Simulation summary

Formula	Space group	Theory	Result	lab value
Sr-Cu-Ga compound Sr$_{2}$Cu$_{2}$Ga	Immm	r2SCAN	crystal density 5.112 g/cc; mean nearest-neighbour (NN) spacing 2.806 Å; a-axis lattice constant 4.355 Å; unit-cell parameter b 5.810 Å; c 9.552 Å; average nearest-neighbor distance at the 4-coordinate Ga site 2.515 Å	-
CdTiBr6	R-3	r2SCAN	crystal density 4.690 g/cc; mean nearest-neighbour (NN) spacing 2.552 Å; a-axis lattice constant 6.601 Å; c 18.00 Å; average nearest-neighbor distance at the 6-coordinate Ti site 2.518 Å	-
ordered Mg$_{0.5}$Cd$_{0.5}$Te	P$\bar{4}$m2	r2SCAN	crystal density 4.715 g/cc; mean nearest-neighbour (NN) spacing 2.809 Å; mean Cd–neighbor distance (4 nearest neighbors) 2.841 Å; mean Mg–neighbor distance (4 nearest neighbors) 2.798 Å	-
La-Au-Ga compound La$_{4}$AuGa	P4/mmm	r2SCAN	crystal density 7.692 g/cc; mean nearest-neighbour (NN) spacing 3.236 Å; a-axis lattice constant 3.899 Å; c 11.68 Å; average La-site bond length (first coordination sphere) 3.391 Å	-
K2CdF6	Fm-3m	r2SCAN	crystal density 3.586 g/cc; mean nearest-neighbour (NN) spacing 2.236 Å; a-axis lattice constant 8.263 Å; average nearest-neighbor distance at the 12-coordinate K site 2.922 Å	-
Zn$_{5}$S$_{3}$TeSe	P1	r2SCAN	crystal density 4.799 g/cc; mean nearest-neighbour (NN) spacing 2.380 Å; a-axis lattice constant 5.587 Å; unit-cell parameter b 6.837 Å; c 6.844 Å; mean Se–neighbor distance (4 nearest neighbors) 2.457 Å	-
Zr$_{4}$Ga$_{3}$Si$_{5}$ (zirconium gallium silicide)	Cm	r2SCAN	crystal density 5.706 g/cc; mean nearest-neighbour (NN) spacing 2.622 Å; a-axis lattice constant 7.527 Å; unit-cell parameter b 7.516 Å; c 7.589 Å; β (conventional cell) 104.4 °	-
cubic perovskite lithium tantalate	-	r2SCAN	crystal density 6.453 g/cc; mean nearest-neighbour (NN) spacing 2.128 Å; a-axis lattice constant 3.930 Å; average nearest-neighbor distance at the 12-coordinate Li site 2.779 Å	LiTaO3 (trigonal, R3c): density = 7.454 g/cm³ (298 K, X-ray density)
monoclinic Sn₂SSeTe₂	#6	r²SCAN+D3(BJ)	crystal density 5.863 g/cc; mean nearest-neighbour (NN) spacing 2.751 Å; a-axis lattice constant 6.383 Å; unit-cell parameter b 3.935 Å; c 6.807 Å; β (conventional cell) 90.01 °	-
ZnLuPO	R$\bar{3}$m	r2SCAN	crystal density 7.583 g/cc; mean nearest-neighbour (NN) spacing 2.269 Å; a-axis lattice constant 3.821 Å; c 29.85 Å; average nearest-neighbor distance at the 4-coordinate Lu site 2.252 Å	-
In$_{3}$Al$_{2}$GaP$_{6}$ (indium aluminum gallium phosphide)	C2/m	PBEsol	crystal density 4.970 g/cc; mean nearest-neighbour (NN) spacing 2.577 Å; a-axis lattice constant 6.493 Å; unit-cell parameter b 11.18 Å; c 6.388 Å; β (conventional cell) 109.6 °	-
Ca-Au-Zn-In compound CaAu$_{4}$ZnIn	I$\bar{4}$m2	PBEsol	crystal density 12.61 g/cc; mean nearest-neighbour (NN) spacing 2.790 Å; a-axis lattice constant 7.008 Å; c 5.406 Å; average nearest-neighbor distance at the 20-coordinate Ca site 3.437 Å	-